Computed values

Formula; Case; Method; Remark; Minimum removal energy over the sites sampled, any ligands coming from the surface [eV]
initially bare Si0.5Ge0.5(100), with buckled dimers (p(2×2)), after adsorbing 9.8 H per nm²; removal of one surface atom as GeH2(g), 1.23 nm² cell; r2SCAN+rVV10; "not checked against measurements; a rebuilt layer, which a real surface needn't reach; an upper bound; one random arrangement of the alloy"; 3.98